DFT results

| formula | space group | system | theory | remark | result |
|---|---|---|---|---|---|
| ruthenium metal | P6<sub>3</sub>/mmc | under uniaxial tension along [10-10], all other stress components relaxed | RPBE | - | true tensile stress at 1% strain 4.43 GPa; true tensile stress at 2.5% strain 10.6 GPa; true tensile stress at 5% strain 19.4 GPa; true tensile stress at 7.5% strain 26.3 GPa; true tensile stress at 10% strain 31.4 GPa; true tensile stress at 12.5% strain 34.7 GPa |
| tantalum mononitride | P-6m2 | WC-type phase, hydrostatically compressed to 4 GPa, then stretched along [0001], other stresses kept at their preload values, stress and strain measured from the preloaded state | RPBE | past the first instability in r2SCAN | true tensile stress at 32.5% strain 110.3 GPa; true tensile stress at 35% strain 108.7 GPa; true tensile stress at 37.5% strain 105.9 GPa |
| elemental silicon | Fd-3m | constant hydrostatic P = 8 GPa, tension ∥ [100], other σ<sub>ij</sub> relaxed, σ and ε referenced to the state under P alone | RPBE | - | true tensile stress at 1% strain 1.30 GPa; true tensile stress at 2.5% strain 3.32 GPa; true tensile stress at 5% strain 6.86 GPa; true tensile stress at 7.5% strain 10.6 GPa; true tensile stress at 10% strain 14.3 GPa; true tensile stress at 12.5% strain 18.0 GPa |
| carbon | Fd-3m | ordered alloy with tin at a site fraction x = 1/16 on the carbon sublattice, neutral C<sub>15</sub>Sn supercell, space group F-43m, uniaxial tension along [111], all other stress components relaxed | RPBE | - | true tensile stress at 1% strain 5.00 GPa; true tensile stress at 2.5% strain 10.8 GPa; true tensile stress at 3.8% strain 13.6 GPa; true tensile stress at 4.4% strain 14.3 GPa; true tensile stress at 5% strain 14.5 GPa; true tensile stress at 5.6% strain 14.1 GPa |
| iridium | Fm-3m | constant hydrostatic P = 8 GPa, tension ∥ [111], other σ<sub>ij</sub> relaxed, σ and ε referenced to the state under P alone | DFT-PBEsol | past the first instability in r2SCAN | true tensile stress at 10% strain 50.3 GPa; true tensile stress at 12.5% strain 55.2 GPa; true tensile stress at 15% strain 57.5 GPa; true tensile stress at 17.5% strain 58.5 GPa; true tensile stress at 20% strain 58.5 GPa; true tensile stress at 22.5% strain 57.2 GPa |
| aluminium arsenide | F-43m | under uniaxial tension along [100], all other stress components relaxed | RPBE | - | true tensile stress at 1% strain 0.74 GPa; true tensile stress at 2.5% strain 1.90 GPa; true tensile stress at 5% strain 3.94 GPa; true tensile stress at 7.5% strain 6.05 GPa; true tensile stress at 10% strain 8.24 GPa; true tensile stress at 12.5% strain 10.4 GPa |
| titanium disilicide | Fddd | C54, b < a < c, uniaxial strain ⊥ (001), transverse lattice vectors fixed | DFT-r2SCAN | past the first instability in r2SCAN | true tensile stress at 12% strain 28.2 GPa; true tensile stress at 15% strain 29.9 GPa; true tensile stress at 18% strain 31.0 GPa; true tensile stress at 21% strain 31.6 GPa; true tensile stress at 24% strain 31.6 GPa; true tensile stress at 27% strain 30.9 GPa |
| zinc(II) oxide | P6<sub>3</sub>mc | WZ, [2-1-10] tension, other σ<sub>ij</sub> = 0 | RPBE | - | true tensile stress at 15% strain 14.5 GPa; true tensile stress at 17.5% strain 16.0 GPa; true tensile stress at 20% strain 16.8 GPa; true tensile stress at 21.2% strain 17.0 GPa; true tensile stress at 22.5% strain 17.0 GPa |
| copper | Fm-3m | uniaxial strain ε<sub>zz</sub>, z ⊥ (100), ε<sub>xx</sub> = ε<sub>yy</sub> = ε<sub>xy</sub> = 0 | DFT-PBEsol | past the first instability in r2SCAN | true tensile stress at 36% strain 28.1 GPa; true tensile stress at 39% strain 27.8 GPa; true tensile stress at 42% strain 27.2 GPa |
| germanium | Fd-3m | ordered alloy with tin at a site fraction x = 1/2 on the germanium sublattice, neutral GeSn supercell, space group F-43m, uniaxial tension along [111], all other stress components relaxed | DFT-PBEsol | - | true tensile stress at 1% strain 0.85 GPa; true tensile stress at 2.5% strain 2.19 GPa; true tensile stress at 5% strain 4.33 GPa; true tensile stress at 7.5% strain 6.30 GPa; true tensile stress at 10% strain 7.94 GPa; true tensile stress at 12.5% strain 9.11 GPa |
| Co | P63/mmc | under a constant hydrostatic pressure of 8 GPa, in tension along [2-1-10], other stresses relaxed, stress and strain counted from the hydrostatic state | RPBE | - | true tensile stress at 1% strain 2.67 GPa; true tensile stress at 2.5% strain 6.00 GPa; true tensile stress at 5% strain 9.70 GPa; true tensile stress at 6.2% strain 10.5 GPa; true tensile stress at 7.5% strain 10.6 GPa; true tensile stress at 8.8% strain 10.3 GPa |
| Al | Fm-3m | in uniaxial strain normal to (111), lateral lattice held | DFT-PBEsol | - | true tensile stress at 1.2% strain 1.50 GPa; true tensile stress at 3% strain 3.45 GPa; true tensile stress at 6% strain 6.05 GPa; true tensile stress at 9% strain 8.00 GPa; true tensile stress at 12% strain 9.43 GPa; true tensile stress at 15% strain 10.5 GPa |
| ruthenium monoaluminide | Pm-3m | uniaxial strain ε<sub>zz</sub>, z ⊥ (111), ε<sub>xx</sub> = ε<sub>yy</sub> = ε<sub>xy</sub> = 0 | RPBE | - | true tensile stress at 1.2% strain 4.01 GPa; true tensile stress at 3% strain 9.21 GPa; true tensile stress at 6% strain 16.0 GPa; true tensile stress at 9% strain 20.9 GPa; true tensile stress at 12% strain 24.3 GPa; true tensile stress at 15% strain 26.4 GPa |
| gallium(III) nitride | P6<sub>3</sub>mc | hexagonal wurtzite, uniaxial [2-1-10] tension superimposed on a constant hydrostatic tensile preload of 2 GPa, other stresses relaxed, stress and strain zeroed after preloading | DFT-PBEsol | - | true tensile stress at 15% strain 30.0 GPa; true tensile stress at 17.5% strain 32.5 GPa; true tensile stress at 20% strain 34.3 GPa; true tensile stress at 22.5% strain 35.6 GPa; true tensile stress at 25% strain 36.1 GPa; true tensile stress at 26.4% strain 36.0 GPa |
| aluminium oxide | R-3c | corundum phase, strained along the (11-20) normal, zero transverse strain | DFT-r2SCAN | past the first instability in r2SCAN | true tensile stress at 15% strain 42.7 GPa; true tensile stress at 16.5% strain 42.7 GPa; true tensile stress at 18% strain 36.7 GPa |
| indium(III) phosphide | F-43m | constant hydrostatic P = 8 GPa, tension ∥ [100], other σ<sub>ij</sub> relaxed, σ and ε referenced to the state under P alone | DFT-PBEsol | past the first instability in r2SCAN | true tensile stress at 32.5% strain 18.7 GPa |
| gallia | C2/m | beta gallium oxide type, a longest, b shortest, beta = 104 deg, stretched along [10-1] with all other strains free to relax | RPBE | - | true tensile stress at 8.8% strain 7.85 GPa |
| Au | Fm-3m | in tension along [111], other stresses relaxed | RPBE | past the first instability in r2SCAN | true tensile stress at 7.5% strain 4.17 GPa; true tensile stress at 10% strain 5.08 GPa; true tensile stress at 12.5% strain 5.61 GPa; true tensile stress at 15% strain 5.83 GPa; true tensile stress at 17.5% strain 5.72 GPa; true tensile stress at 20% strain 5.05 GPa |
| aluminium nitride | P6<sub>3</sub>mc | ordered alloy with yttrium at a site fraction x = 1/2 on the aluminum sublattice, wurtzite phase, neutral AlYN<sub>2</sub> cell with P3m1 symmetry, Y ordered in complete (0001) layers, under uniaxial tensile stress along [0001] | RPBE | - | true tensile stress at 15% strain 21.2 GPa; true tensile stress at 17.5% strain 21.7 GPa; true tensile stress at 20% strain 21.1 GPa |
| tantalum metal | Im-3m | constant hydrostatic P = 8 GPa, tension ∥ [111], other σ<sub>ij</sub> relaxed, σ and ε referenced to the state under P alone | RPBE | - | true tensile stress at 12.5% strain 15.6 GPa; true tensile stress at 15% strain 18.5 GPa; true tensile stress at 17.5% strain 21.1 GPa; true tensile stress at 20% strain 23.6 GPa |
| niobium mononitride | Fm-3m | under uniaxial tension along [111], all other stress components relaxed | RPBE | in r2SCAN the structure is unstable, or nearly so, even before it's strained | true tensile stress at 30% strain 64.8 GPa; true tensile stress at 32.5% strain 70.2 GPa; true tensile stress at 35% strain 75.2 GPa; true tensile stress at 37.5% strain 79.6 GPa; true tensile stress at 40% strain 83.3 GPa; true tensile stress at 42.5% strain 86.2 GPa |
| BaTiO3 | P4mm | tetragonal perovskite structure, in tension along [110], other stresses relaxed | DFT-r2SCAN | in r2SCAN the structure is unstable, or nearly so, even before it's strained | true tensile stress at 45% strain 51.5 GPa; true tensile stress at 47.5% strain 51.2 GPa; true tensile stress at 50% strain 50.9 GPa; true tensile stress at 52.5% strain 50.2 GPa |
| lithium metatantalate | R3c | LiNbO<sub>3</sub> structure, under uniaxial tensile stress along [10-11] | DFT-r2SCAN | - | true tensile stress at 1% strain 2.32 GPa; true tensile stress at 2.5% strain 5.66 GPa; true tensile stress at 5% strain 10.4 GPa; true tensile stress at 7.5% strain 13.4 GPa; true tensile stress at 8.8% strain 13.6 GPa; true tensile stress at 10% strain 13.7 GPa |
| molybdenum | Im-3m | under uniaxial tension along [211], all other stress components relaxed | RPBE | - | true tensile stress at 1% strain 2.67 GPa; true tensile stress at 2.5% strain 6.41 GPa; true tensile stress at 5% strain 11.8 GPa; true tensile stress at 7.5% strain 16.2 GPa; true tensile stress at 10% strain 19.6 GPa; true tensile stress at 12.5% strain 22.0 GPa |
| gallium(III) arsenide | F-43m | constant hydrostatic P = 8 GPa, tension ∥ [111], other σ<sub>ij</sub> relaxed, σ and ε referenced to the state under P alone | DFT-r2SCAN | - | true tensile stress at 25% strain 21.5 GPa |
| MgO | Fm-3m | in tension along [111], other stresses relaxed | RPBE | - | true tensile stress at 1% strain 3.11 GPa; true tensile stress at 2.5% strain 7.73 GPa; true tensile stress at 5% strain 15.2 GPa; true tensile stress at 7.5% strain 22.3 GPa; true tensile stress at 10% strain 28.9 GPa; true tensile stress at 12.5% strain 35.1 GPa |
| titanium mononitride | Fm-3m | uniaxial strain ε<sub>zz</sub>, z ⊥ (110), ε<sub>xx</sub> = ε<sub>yy</sub> = ε<sub>xy</sub> = 0 | DFT-PBEsol | - | true tensile stress at 1.2% strain 6.52 GPa; true tensile stress at 3% strain 15.3 GPa; true tensile stress at 6% strain 27.5 GPa |
| wolfram | Im-3m | under uniaxial tension along [111], all other stress components relaxed | RPBE | - | true tensile stress at 1% strain 3.51 GPa; true tensile stress at 2.5% strain 8.12 GPa; true tensile stress at 5% strain 14.5 GPa; true tensile stress at 7.5% strain 19.9 GPa; true tensile stress at 10% strain 23.8 GPa; true tensile stress at 12.5% strain 27.3 GPa |
| carborundum | P6<sub>3</sub>mc | 4H, loaded perpendicular to the (10-10) planes, transverse cell dimensions clamped | DFT-r2SCAN | - | true tensile stress at 16.8% strain 52.2 GPa; true tensile stress at 18% strain 51.7 GPa; true tensile stress at 19.5% strain 50.4 GPa; true tensile stress at 21% strain 45.0 GPa |
| tantalum trialuminide | I4/mmm | D022 structure, in tension along [001], other stresses relaxed | DFT-PBEsol | - | true tensile stress at 15% strain 27.5 GPa |
| LN | R3c | LiNbO<sub>3</sub>-type, uniaxial strain perpendicular to (11-20), lateral lattice parameters fixed | DFT-r2SCAN | - | true tensile stress at 12% strain 9.70 GPa |
| platinum dialuminide | Fm-3m | fluorite structure, uniaxial tension along [100], all other stress components relaxed | DFT-PBEsol | past the first instability in r2SCAN | true tensile stress at 55% strain 38.2 GPa; true tensile stress at 57.5% strain 37.9 GPa; true tensile stress at 60% strain 37.4 GPa |